Computed values

Rb3NaTh3S8 (space group R-3m) by HSE06 -> computed least direct gap 3.19 eV, computed band gap with spin-orbit coupling 3.10 eV, computed least direct gap with spin-orbit coupling 3.19 eV
C13H19NO2 (space group P-1) by HSE06 -> computed least direct gap 4.37 eV, computed band gap with spin-orbit coupling 4.37 eV